Relaxed structures from a DFT study of a P vacancy near the interface of Al2O3 on In-terminated InP(001)

They can include metastable forms and reference structures, such as a clean host or a free molecule. Learned potentials proposed many of the starting structures, and made any amorphous part.

A periodic cell (Al58H2In56O98P47, net moment 1 μB), relaxed in r2SCAN:
261
Lattice="11.8136 0 0 0 11.8136 0 0.3338 0.4991 31.6408" pbc="T T T"
In 6.457 5.726 0.004
In 0.515 0.145 0.073
In 8.989 3.058 0.143
O 7.889 10.855 0.11
In 2.764 3.319 0.222
In 11.503 6.306 0.166
In 6.063 0.05 0.424
In 8.926 9.24 0.911
In 2.94 9.093 1.001
P 4.514 4.773 1.543
P 7.407 1.793 1.695
P 10.282 4.659 1.694
P 1.543 1.732 1.822
P 1.351 7.422 1.843
P 7.308 7.503 1.764
P 10.644 10.798 1.855
P 4.546 10.655 2.038
In 5.89 3.294 3.138
In 8.961 0.325 3.198
In 11.819 3.217 3.186
In 3.055 6.084 3.218
In 8.84 6.109 3.25
In 0.042 9.128 3.312
In 2.969 0.346 3.387
In 5.971 9.006 3.369
P 4.534 1.8 4.739
P 10.359 1.799 4.744
P 1.535 4.641 4.694
P 7.369 4.662 4.737
P 10.35 7.604 4.709
P 7.496 10.592 4.681
P 4.408 7.6 4.778
P 1.541 10.58 4.793
In 5.993 0.248 6.17
In 11.832 0.277 6.192
In 2.999 3.203 6.221
In 8.874 3.228 6.227
In 5.928 6.144 6.23
In 11.872 6.151 6.167
In 8.916 9.109 6.202
In 2.99 9.113 6.271
P 1.514 1.727 7.686
P 7.429 1.723 7.695
P 4.46 4.673 7.709
P 10.377 4.707 7.674
P 1.492 7.628 7.699
P 7.409 7.652 7.673
P 4.498 10.607 7.675
P 10.373 10.601 7.676
In 8.894 6.183 9.149
In 2.993 0.241 9.156
In 8.909 0.254 9.171
In 5.957 3.204 9.172
In 11.855 3.227 9.151
In 2.969 6.141 9.164
In 5.939 9.118 9.169
In 11.834 9.13 9.163
P 4.473 1.719 10.624
P 10.391 1.744 10.632
P 7.433 4.702 10.641
P 4.465 7.604 10.62
P 10.353 7.661 10.638
P 1.494 10.602 10.646
P 7.417 10.596 10.639
P 1.486 4.704 10.658
In 5.971 0.281 12.117
In 2.993 3.195 12.076
In 8.95 3.25 12.111
In 5.933 6.152 12.14
In 11.807 6.195 12.137
In 2.928 9.028 12.063
In 8.87 9.119 12.122
In 11.862 0.3 12.151
P 4.435 10.522 13.443
P 1.494 1.84 13.622
P 7.434 1.821 13.566
P 4.42 4.671 13.587
P 1.475 7.633 13.647
P 7.449 7.596 13.617
P 10.324 10.635 13.574
P 10.416 4.682 13.655
In 2.976 12.021 14.854
In 8.969 0.423 15.047
In 5.862 9.074 14.957
In 5.936 3.272 15.069
In 2.604 5.763 15.087
In 8.912 6.102 15.139
In 11.723 9.106 15.055
In 0.364 3.601 15.256
P 4.798 1.312 16.308
P 4.425 7.402 16.343
P 7.302 10.743 16.336
P 1.377 10.756 16.39
P 10.477 1.89 16.575
P 10.438 7.527 16.646
P 7.402 4.631 16.661
In 2.865 8.996 17.383
In 8.758 9.116 17.503
In 6.188 6.473 17.952
In 11.964 0.491 18.115
In 3.328 2.016 18.06
In 8.845 3.059 18.169
O 1.404 7.852 18.355
In 6.266 12.004 18.366
In 11.965 6.148 18.509
O 7.177 8.165 18.566
O 1.428 2.038 18.77
O 7.817 1.4 19.139
O 4.494 3.246 19.2
O 2.671 10.057 19.261
O 8.572 10.249 19.339
H 9.53 4.098 19.371
O 4.124 0.721 19.685
O 3.418 5.96 19.656
Al 1.276 8.936 19.719
O 5.631 10.355 19.807
Al 7.098 9.304 19.928
O 0.729 4.597 19.962
Al 4.606 4.772 19.991
O 6.082 5.784 19.963
O 11.393 9.325 20.009
O 11.489 11.778 20.058
Al 1.103 2.926 20.259
Al 10.065 10.639 20.312
Al 3.903 10.844 20.27
O 11.635 6.92 20.666
Al 4.387 2.214 20.821
Al 7.946 1.393 20.96
O 11.381 2.453 21
O 6.233 2.119 21.136
Al 3.069 6.767 21.117
O 2.209 8.267 21.083
O 2.589 2.893 21.241
O 9.503 0.434 21.333
Al 0.416 5.492 21.428
O 7.103 8.228 21.376
Al 6.17 6.683 21.529
Al 10.912 8.33 21.519
O 4.744 3.981 21.604
O 9.507 9.535 21.595
O 8.5 3.036 21.71
Al 11.342 0.779 21.779
O 3.119 10.61 21.934
Al 10.23 3.243 22.138
Al 6.676 3.643 22.136
O 2.094 5.636 22.146
O 4.51 6.888 22.133
O 7.286 11.906 22.135
O 4.265 1.07 22.327
O 10.884 4.872 22.42
O 1.209 0.879 22.534
Al 3.027 4.058 22.601
O 6.886 5.416 22.557
Al 2.118 9.213 22.595
O 9.806 7.384 22.654
Al 8.414 8.56 22.686
O 0.302 9.033 22.691
Al 5.937 1.007 22.826
Al 8.925 11.495 23.012
Al 2.808 12.07 23
O 10.816 11.443 23.195
O 10.939 2.279 23.448
O 6.451 2.635 23.575
Al 10.192 6.012 23.658
O 1.565 3.705 23.759
O 2.853 8.091 23.777
Al 0.994 2.014 23.946
O 4.108 4.723 23.875
O 8.509 9.966 23.867
Al 3.773 6.541 23.963
O 7.552 7.695 24.026
Al 11.747 10.216 23.98
O 8.777 1.096 24.155
O 1.775 10.339 24.209
Al 7.167 6.005 24.254
O 2.76 1.214 24.525
O 8.876 5.184 24.456
O 6.115 0.397 24.589
O 11.675 6.348 24.594
Al 7.276 1.716 24.812
Al 1.132 5.084 24.87
O 5.269 6.82 24.86
Al 10.241 1.629 25.102
Al 2.378 8.972 25.239
Al 8.135 8.944 25.296
O 12.029 1.398 25.406
Al 4.988 4.538 25.393
O 6.727 4.742 25.423
O 2.568 5.937 25.381
O 10.965 9.562 25.412
O 6.327 9.551 25.584
O 9.409 7.584 25.753
Al 8.46 4.121 25.905
Al 11.332 7.76 25.869
O 10.162 3.31 25.978
Al 5.377 8.148 26.048
Al 3.655 1.379 26.054
O 4.571 2.946 26.131
Al 6.048 11.222 26.068
O 7.773 2.489 26.254
O 1.217 8.314 26.368
O 3.703 8.741 26.357
O 9.694 0.461 26.494
O 1.002 4.264 26.453
O 4.532 11.799 26.739
O 8.556 9.72 26.897
Al 10.236 10.515 26.887
Al 0.723 0.964 26.997
O 4.466 5.311 27.012
Al 2.586 5.074 27.143
Al 11.373 3.583 27.246
O 11.069 6.532 27.197
Al 9.303 6.64 27.238
O 6.538 7.442 27.24
O 12.04 11.162 27.24
O 2.362 1.43 27.303
O 8.621 5.043 27.442
O 6.904 12.077 27.41
Al 8.391 1.283 27.6
Al 2.571 8.077 27.742
Al 4.787 3.63 27.895
O 11.512 1.986 28.045
O 1.899 6.417 28.103
Al 5.531 6.317 28.265
Al 7.634 8.856 28.255
O 3.045 3.782 28.372
O 10.786 9.424 28.42
O 4.131 7.535 28.536
Al 5.359 12.15 28.534
O 4.864 2.059 28.623
O 6.135 4.617 28.643
Al 12.061 6.13 28.561
O 6.06 9.681 28.611
O 8.821 7.473 28.66
O 8.543 2.676 28.766
O 11.647 4.426 28.823
Al 0.389 10.357 28.775
Al 3.043 1.91 28.937
Al 7.864 4.256 28.913
O 1.98 9.511 28.853
O 9.198 12.123 29.04
O 3.661 11.935 29.333
Al 10.649 1.217 29.424
Al 5.15 8.55 29.564
Al 9.991 8.4 29.68
O 11.453 7.113 29.808
O 8.45 9.542 29.765
O 6.105 7.092 29.922
O 11.784 11.706 29.9
Al 3.001 10.493 29.971
Al 8.029 11.211 29.998
O 6.426 12.019 30.016
O 1.726 2.151 30.146
Al 0.558 3.496 30.178
O 8.115 4.845 30.613
O 10.904 2.483 30.728
O 4.155 9.367 30.713
H 4.285 3.001 30.873
O 1.275 4.747 31.191
O 10.364 8.453 31.431
O 2.1 10.834 31.433

A periodic cell (Al58H2In56O98P47, charge -1), relaxed in r2SCAN:
261
Lattice="11.8136 0 0 0 11.8136 0 0.3338 0.4991 31.6408" pbc="T T T"
In 6.429 5.71 0.006
In 0.494 0.133 0.08
In 8.961 3.046 0.141
O 7.863 10.844 0.118
In 2.746 3.294 0.235
In 11.495 6.275 0.166
In 6.035 0.032 0.433
In 8.889 9.21 0.898
In 2.904 9.066 0.984
P 4.494 4.74 1.548
P 7.388 1.767 1.697
P 10.258 4.63 1.689
P 1.52 1.7 1.822
P 1.332 7.389 1.84
P 7.281 7.47 1.761
P 10.618 10.755 1.848
P 4.517 10.614 2.03
In 5.859 3.248 3.149
In 8.931 0.273 3.199
In 11.774 3.165 3.188
In 3.018 6.035 3.228
In 8.805 6.062 3.251
In 11.817 9.078 3.315
In 2.933 0.289 3.391
In 5.932 8.958 3.371
P 4.502 1.737 4.737
P 10.33 1.735 4.747
P 1.497 4.572 4.687
P 7.343 4.607 4.738
P 10.319 7.54 4.708
P 7.468 10.529 4.675
P 4.381 7.541 4.777
P 1.511 10.516 4.792
In 5.951 0.167 6.175
In 11.795 0.199 6.206
In 2.946 3.119 6.226
In 8.836 3.156 6.236
In 5.887 6.073 6.241
In 11.821 6.062 6.175
In 8.872 9.03 6.21
In 2.95 9.036 6.281
P 1.484 1.63 7.701
P 7.388 1.641 7.685
P 4.406 4.593 7.692
P 10.331 4.621 7.693
P 1.462 7.521 7.682
P 7.37 7.57 7.682
P 4.468 10.515 7.68
P 10.342 10.507 7.673
In 8.861 0.155 9.165
In 5.889 3.11 9.158
In 11.812 3.124 9.173
In 2.92 6.038 9.184
In 8.827 6.083 9.185
In 5.887 9.013 9.2
In 11.793 9 9.153
In 2.958 11.94 9.187
P 4.441 1.622 10.63
P 10.342 1.624 10.623
P 7.311 4.615 10.64
P 4.418 7.483 10.646
P 10.318 7.55 10.64
P 1.493 10.408 10.631
P 7.376 10.501 10.636
P 1.454 4.59 10.672
In 2.966 3.083 12.115
In 8.839 3.137 12.056
In 8.819 9.005 12.123
In 11.828 11.916 12.077
In 5.927 11.985 12.137
In 5.825 6.028 12.236
In 11.762 6.072 12.162
In 2.892 8.857 12.158
P 1.464 1.599 13.519
P 4.422 10.402 13.468
P 10.319 10.486 13.548
P 7.401 1.707 13.577
P 10.278 4.555 13.566
P 7.393 7.503 13.614
P 4.289 4.556 13.73
P 1.445 7.42 13.738
In 2.93 11.866 14.886
In 9.025 0.328 15.007
In 0.224 3.325 15.029
In 5.883 9.016 15.028
In 5.915 3.165 15.108
In 8.924 6.064 15.127
In 11.657 8.919 15.082
In 2.284 5.392 15.264
P 4.816 1.157 16.32
P 7.471 10.593 16.311
P 4.425 7.411 16.368
P 1.324 10.594 16.392
P 10.501 1.755 16.571
P 7.397 4.579 16.65
P 10.53 7.295 16.693
In 2.927 9.015 17.541
In 8.917 8.963 17.541
In 6.241 6.513 17.887
In 0.265 0.382 18.125
In 3.417 1.913 18.105
In 8.903 3.042 18.1
In 1.905 5.625 18.142
In 6.473 11.899 18.266
O 1.464 7.686 18.371
O 7.286 8.127 18.624
O 1.477 2.015 18.761
O 7.853 1.416 19.13
O 4.47 3.314 19.192
O 2.917 10.196 19.168
H 9.619 4.013 19.333
O 8.603 10.275 19.318
O 3.433 5.992 19.691
O 4.153 0.811 19.797
O 0.838 4.65 19.848
Al 0.85 8.323 19.832
O 5.764 10.443 19.817
Al 7.16 9.328 19.915
Al 4.679 4.806 19.998
O 6.095 5.857 19.954
O 11.185 9.261 19.968
O 11.538 11.742 20.093
Al 1.156 2.952 20.219
Al 10.046 10.697 20.302
Al 4.014 10.911 20.259
Al 4.415 2.279 20.845
Al 7.97 1.448 20.94
O 11.789 7.105 20.857
O 11.442 2.5 20.985
O 2.241 8.343 21.004
O 6.272 2.198 21.145
O 2.61 2.952 21.249
Al 3.108 6.856 21.168
O 9.539 0.517 21.316
Al 0.457 5.532 21.317
O 7.126 8.292 21.401
Al 6.213 6.738 21.516
O 4.773 4.048 21.611
Al 10.835 8.453 21.623
Al 11.389 0.805 21.742
O 8.537 3.098 21.701
O 9.469 9.711 21.703
O 3.204 10.677 21.949
Al 10.271 3.287 22.101
Al 6.741 3.698 22.139
O 2.123 5.673 22.106
O 4.558 6.946 22.133
O 7.32 11.972 22.136
O 10.901 4.946 22.311
O 4.3 1.188 22.388
O 1.238 0.926 22.533
Al 2.138 9.306 22.516
Al 3.046 4.11 22.597
O 6.927 5.478 22.554
O 9.758 7.464 22.666
Al 8.365 8.659 22.737
O 0.311 9.177 22.658
Al 5.978 1.081 22.825
Al 8.959 11.526 22.989
Al 2.852 12.138 22.993
O 10.84 11.542 23.222
O 10.971 2.385 23.454
O 6.502 2.706 23.587
Al 10.216 6.047 23.592
O 2.838 8.134 23.714
O 1.587 3.764 23.757
Al 1.013 2.07 23.936
O 4.121 4.781 23.878
O 8.488 10.046 23.931
Al 3.78 6.596 23.979
Al 11.788 10.32 23.994
O 8.809 1.149 24.141
O 7.542 7.761 24.066
O 1.804 10.403 24.207
Al 7.201 6.059 24.252
O 8.912 5.24 24.437
O 2.764 1.267 24.533
O 6.144 0.458 24.591
O 11.673 6.395 24.56
Al 7.318 1.762 24.809
Al 1.138 5.14 24.856
O 5.27 6.877 24.87
Al 10.266 1.677 25.077
Al 2.382 9.008 25.191
Al 8.135 9.001 25.337
O 12.047 1.442 25.398
Al 5.019 4.576 25.38
O 6.758 4.803 25.419
O 2.568 6.003 25.37
O 10.979 9.62 25.397
O 6.332 9.607 25.62
O 9.417 7.648 25.773
Al 8.49 4.167 25.892
Al 11.333 7.81 25.852
O 10.181 3.356 25.972
Al 3.665 1.425 26.052
O 4.593 2.988 26.123
Al 5.386 8.197 26.06
Al 6.06 11.285 26.063
O 7.793 2.539 26.256
O 1.224 8.355 26.333
O 3.703 8.79 26.318
O 1.016 4.316 26.441
O 9.708 0.507 26.489
O 4.544 11.848 26.742
O 8.572 9.771 26.93
Al 10.249 10.561 26.882
Al 0.736 1.006 26.99
O 4.479 5.349 26.994
Al 2.601 5.12 27.129
Al 11.391 3.624 27.238
O 11.089 6.571 27.181
Al 9.323 6.679 27.24
O 6.565 7.482 27.239
O 12.048 11.205 27.235
O 2.374 1.473 27.305
O 8.643 5.081 27.436
O 6.913 12.126 27.414
Al 8.407 1.321 27.594
Al 2.582 8.127 27.704
Al 4.796 3.669 27.881
O 11.524 2.025 28.038
O 1.918 6.466 28.086
Al 5.548 6.349 28.245
Al 7.663 8.886 28.276
O 3.056 3.829 28.361
O 10.81 9.447 28.417
Al 12.082 6.169 28.545
O 4.155 7.587 28.485
Al 5.369 12.202 28.535
O 4.869 2.104 28.623
O 6.153 4.647 28.615
O 8.842 7.496 28.671
O 6.099 9.703 28.652
O 8.57 2.709 28.762
O 11.664 4.465 28.815
O 2 9.554 28.823
Al 0.406 10.391 28.765
Al 3.05 1.954 28.942
Al 7.879 4.285 28.9
O 9.2 12.151 29.041
O 3.675 11.972 29.34
Al 10.652 1.25 29.411
Al 5.159 8.567 29.562
Al 10.021 8.42 29.684
O 11.489 7.146 29.802
O 8.49 9.57 29.78
O 6.085 7.091 29.922
O 11.786 11.736 29.888
Al 3.014 10.521 29.96
Al 8.03 11.234 30
O 6.433 12.06 30.015
O 1.723 2.182 30.137
Al 0.55 3.518 30.175
O 8.103 4.851 30.61
O 10.897 2.506 30.718
O 4.148 9.375 30.701
H 4.261 2.973 30.875
O 1.268 4.757 31.2
O 10.352 8.421 31.442
O 2.086 10.83 31.412

A periodic cell (Al58H2In56O98P47, charge -1), relaxed in r2SCAN:
261
Lattice="11.8136 0 0 0 11.8136 0 0.3338 0.4991 31.6408" pbc="T T T"
In 0.499 0.144 0.059
In 8.983 3.064 0.145
O 7.896 10.858 0.088
In 2.751 3.316 0.22
In 11.508 6.294 0.151
In 6.072 0.044 0.421
In 8.922 9.234 0.891
In 2.926 9.093 0.986
P 4.52 4.749 1.552
P 7.422 1.776 1.704
P 10.296 4.646 1.695
P 1.548 1.71 1.815
P 1.362 7.403 1.838
P 7.318 7.485 1.755
P 10.648 10.776 1.855
P 4.557 10.631 2.029
In 8.976 0.3 3.218
In 11.83 3.189 3.2
In 5.904 3.273 3.155
In 3.069 6.069 3.233
In 8.851 6.092 3.255
In 0.049 9.103 3.318
In 2.983 0.324 3.39
In 5.983 8.984 3.376
P 4.555 1.765 4.749
P 1.561 4.603 4.703
P 7.397 4.632 4.747
P 10.371 7.57 4.721
P 7.517 10.556 4.698
P 10.385 1.759 4.767
P 4.439 7.57 4.798
P 1.566 10.544 4.795
In 6.015 0.213 6.199
In 11.863 0.226 6.226
In 3.031 3.17 6.25
In 0.077 6.102 6.187
In 8.941 9.07 6.234
In 8.899 3.195 6.254
In 5.964 6.11 6.261
In 3.014 9.083 6.297
P 1.553 1.68 7.708
P 7.459 1.682 7.721
P 4.511 4.625 7.738
P 10.406 4.66 7.707
P 1.533 7.563 7.705
P 7.458 7.597 7.713
P 10.419 10.535 7.713
P 4.529 10.569 7.708
In 3.035 0.212 9.213
In 8.952 0.212 9.201
In 6.011 3.166 9.237
In 11.885 3.164 9.189
In 3.015 6.093 9.197
In 8.935 6.126 9.227
In 11.87 9.024 9.205
In 5.976 9.068 9.203
P 1.546 10.507 10.646
P 4.505 1.708 10.689
P 10.429 1.688 10.672
P 1.538 4.638 10.675
P 7.493 4.64 10.734
P 4.514 7.543 10.657
P 10.444 7.538 10.731
P 7.474 10.534 10.65
In 6.042 0.245 12.129
In 2.988 8.982 12.113
In 8.92 9.036 12.146
In 11.885 11.98 12.15
In 2.995 3.169 12.178
In 9.067 3.217 12.234
In 5.962 6.097 12.221
In 11.9 6.03 12.275
P 4.547 10.463 13.449
P 1.547 1.651 13.596
P 7.499 1.76 13.594
P 10.333 10.56 13.599
P 4.41 4.659 13.727
P 7.52 7.519 13.658
P 1.543 7.579 13.711
P 10.621 4.486 13.869
In 3.123 11.957 14.894
In 6.068 9.156 14.993
In 8.981 0.338 15.131
In 5.984 3.175 15.102
In 11.692 8.996 15.098
In 9.076 6.069 15.18
In 3.039 6.194 15.307
In 0.307 2.859 15.568
P 1.443 10.638 16.311
P 4.663 1.45 16.439
P 7.308 10.776 16.473
P 7.543 4.523 16.624
P 4.705 7.684 16.563
P 10.535 7.457 16.744
P 10.521 1.323 16.864
In 2.792 2.787 17.437
In 8.876 9.134 17.545
In 2.932 9.101 17.581
In 6.469 6.398 17.91
In 1.853 5.668 18.027
In 8.983 2.867 18.125
O 1.483 7.729 18.33
In 6.059 0.337 18.415
O 7.375 8.076 18.625
In 0.918 11.701 18.581
O 1.562 1.829 18.883
O 7.752 1.393 19.139
O 4.22 3.322 19.057
O 2.63 10.389 19.215
H 9.574 3.979 19.314
O 8.545 10.269 19.391
O 3.371 6.014 19.599
O 0.827 4.591 19.747
O 4.371 0.684 19.755
Al 0.799 8.279 19.805
O 5.561 10.174 19.79
Al 4.585 4.782 19.899
O 6.036 5.809 19.918
O 11.14 9.222 19.912
Al 7.092 9.286 19.89
Al 1.116 2.878 20.198
Al 10.012 10.692 20.334
Al 3.959 10.862 20.292
O 11.585 11.634 20.304
Al 4.306 2.236 20.687
O 11.759 7.056 20.805
Al 7.91 1.432 20.928
O 11.395 2.473 20.964
O 2.212 8.335 20.958
O 6.195 2.204 21.096
Al 3.064 6.829 21.114
O 2.547 2.901 21.246
Al 0.428 5.466 21.235
O 9.492 0.501 21.325
O 7.101 8.242 21.383
O 4.694 4.041 21.511
Al 6.161 6.707 21.481
Al 10.795 8.411 21.59
O 8.477 3.079 21.68
O 9.469 9.676 21.718
Al 11.334 0.81 21.836
O 2.082 5.63 22.03
O 3.15 10.645 21.956
Al 10.215 3.261 22.061
Al 6.658 3.684 22.084
O 4.505 6.925 22.089
O 7.245 11.967 22.113
O 4.216 1.175 22.324
O 10.879 4.91 22.263
Al 3.022 4.076 22.546
O 6.873 5.451 22.518
Al 2.085 9.272 22.503
O 1.198 0.901 22.571
O 9.726 7.416 22.633
O 0.265 9.141 22.63
Al 8.333 8.623 22.714
Al 5.891 1.09 22.772
Al 8.886 11.515 22.992
Al 2.813 12.119 22.993
O 10.767 11.529 23.291
O 10.927 2.329 23.404
O 6.421 2.703 23.544
Al 10.201 6.003 23.553
O 1.558 3.75 23.736
O 2.785 8.093 23.688
O 4.097 4.756 23.828
Al 1.005 2.061 23.943
Al 3.748 6.569 23.938
O 8.422 10.02 23.909
O 7.512 7.725 24.048
Al 11.736 10.277 23.98
O 8.737 1.148 24.12
Al 7.196 6.018 24.208
O 1.749 10.355 24.198
O 8.891 5.196 24.393
O 2.745 1.243 24.535
O 11.642 6.362 24.54
O 6.068 0.457 24.563
Al 7.241 1.768 24.772
Al 1.113 5.115 24.839
O 5.223 6.846 24.849
Al 10.227 1.633 25.039
Al 2.339 8.964 25.175
O 2.55 5.968 25.348
Al 8.096 8.97 25.32
O 12.015 1.457 25.393
Al 4.985 4.584 25.351
O 6.732 4.787 25.39
O 10.938 9.574 25.386
O 6.292 9.584 25.601
O 9.376 7.611 25.759
Al 11.294 7.772 25.837
O 10.146 3.324 25.945
Al 8.462 4.14 25.868
Al 3.651 1.41 26.046
Al 5.35 8.168 26.036
Al 6.026 11.269 26.031
O 4.567 2.984 26.1
O 7.746 2.519 26.228
O 1.187 8.317 26.324
O 3.665 8.756 26.301
O 0.988 4.295 26.424
O 9.678 0.475 26.45
O 4.519 11.827 26.736
O 8.541 9.742 26.911
Al 10.218 10.534 26.862
Al 0.712 0.987 26.971
O 4.456 5.337 26.984
Al 2.576 5.096 27.113
Al 11.36 3.594 27.211
O 11.053 6.541 27.168
Al 9.287 6.654 27.23
O 6.53 7.466 27.226
O 12.019 11.185 27.21
O 2.351 1.451 27.294
O 8.613 5.054 27.415
O 6.891 12.099 27.387
Al 8.383 1.298 27.556
Al 2.553 8.104 27.695
Al 4.778 3.652 27.86
O 11.499 2.002 28.023
O 1.891 6.441 28.073
Al 5.521 6.332 28.237
O 3.035 3.805 28.343
Al 7.633 8.867 28.261
O 10.786 9.429 28.4
Al 12.053 6.142 28.528
O 4.125 7.57 28.485
Al 5.355 12.176 28.519
O 4.852 2.083 28.598
O 6.132 4.629 28.607
O 6.073 9.691 28.643
O 8.551 2.682 28.733
O 8.813 7.476 28.662
Al 0.378 10.38 28.746
O 11.644 4.437 28.794
O 1.972 9.539 28.815
Al 3.035 1.932 28.924
Al 7.859 4.257 28.885
O 9.19 12.126 29.003
O 3.661 11.955 29.33
Al 10.629 1.237 29.397
Al 5.135 8.553 29.552
Al 9.999 8.406 29.668
O 11.452 7.112 29.789
O 8.465 9.55 29.765
O 6.065 7.079 29.914
O 11.771 11.725 29.875
Al 2.992 10.507 29.95
Al 8.025 11.22 29.975
O 6.429 12.048 30.003
O 1.716 2.166 30.13
Al 0.546 3.507 30.154
O 8.102 4.833 30.594
O 10.891 2.496 30.707
O 4.129 9.365 30.694
H 4.265 3.025 30.841
O 1.265 4.752 31.177
O 10.377 8.451 31.419
O 2.087 10.835 31.414
In 6.775 6.212 31.634
